[r2SCAN+rVV10] YIrIn (C2/m, monoclinic), in the YCoIn lattice: density of states within about 0.2 eV of the Fermi level = 0.583 states/eV per atom